DFT results

PET-OMat-S (machine-learned potential) gives ordered Sn0.375Ge0.375Si0.25 (#156) an elastic stiffness constant C44 of 24.92 GPa, a polycrystalline Poisson's ratio ν (Hill average) of 0.263, a theoretical Vickers hardness (Hv, empirical model) of 4.169 GPa, an aggregate compressional wave velocity VP of 4.229 km/s, a transverse sound velocity vt of the polycrystalline aggregate of 2.400 km/s and a θD from elastic constants of 263.9 K.

MACE-MPA-0 (machine-learned potential) predicts that Pb2ZrTaO6 (P4/mmm) has an elastic stiffness constant C44 of 46.42 GPa, a polycrystalline Poisson's ratio ν (Hill average) of 0.335, an aggregate compressional wave velocity VP of 5.011 km/s, a transverse sound velocity vt of the polycrystalline aggregate of 2.499 km/s and a θD from elastic constants of 343.9 K.

SevenNet-0 (machine-learned potential) predicts that Sr2HfZrO6 (P4mm) has an elastic stiffness constant C44 of 42.58 GPa, a polycrystalline Poisson's ratio ν (Hill average) of 0.303, an aggregate compressional wave velocity VP of 6.194 km/s, a transverse sound velocity vt of the polycrystalline aggregate of 3.293 km/s and a θD from elastic constants of 448.6 K.

SevenNet-l3i5 (machine-learned potential) gives In2GaAlO4 (P-3m1) an elastic stiffness constant C44 of 25.38 GPa, a polycrystalline Poisson's ratio ν (Hill average) of 0.276, an aggregate compressional wave velocity VP of 5.500 km/s, a transverse sound velocity vt of the polycrystalline aggregate of 3.061 km/s and a θD from elastic constants of 434.1 K.